Formula  Theory  Energy of adsorption of oxygen at 1/4 ML surface coverage [eV]  Work function at 1/4 ML relative to the clean surface [eV]
oxygen on Al(111) at -2% strain  HSE06 (VASP, free layers: 2, k points: 12, layers: 4)  -4.34  -0.12